Within r2SCAN, tantalum at the strontium position in SrRh₂B₂ (Fddd, #70) (1 in 8) is found to have a density of states N(E) averaged over approximately E_F ± 0.4 eV of 0.336 states/eV per atom.
Within SOGGA, indium at the tin position (site 1 of 4) in NiAg₁₁Sn₄ (Pmm2, #25) (1 in 8) is found to have a density of states N(E) averaged over approximately E_F ± 0.4 eV of 0.330 states/eV per atom.